Simulation summary

Compound & System & Method & Remark & Result \\
\hline
free-standing HfO$_{2}$ slab (parent phase: monoclinic P21/c, orientation: (111), cation layers: 6) & clean surfaces, 2 Y substituting for Hf and 1 O vacancy per 49 Å² cell, dopants in the subsurface (second) cation layer & LDA on r2SCAN+rVV10 geometries & not checked against measurements & dopant formation energy with bixbyite Y$_{2}$O$_{3}$ as source and monoclinic HfO$_{2}$ as sink 0.145 eV per Y; E$_{vac}$ offset change vs. undoped film (dopant-side face − far face) -0.75 eV \\
freestanding ZrO$_{2}$ membrane with (111) faces and 6 cation layers, derived from the polar oIII polymorph (Pca2_1) & polar along c, 1×2 in-plane supercell, 2 ion pairs adsorbed (OH⁻ on the positive side, H⁺ on the negative side), 2 substitutional yttrium on zirconium sites and 1 oxygen vacancy per 92 Å² supercell, dopants in the cation plane nearest the positive polar surface & r2SCAN+rVV10 & not checked against measurements & dopant formation energy with bixbyite Y$_{2}$O$_{3}$ as source and monoclinic ZrO$_{2}$ as sink -0.940 eV per Y \\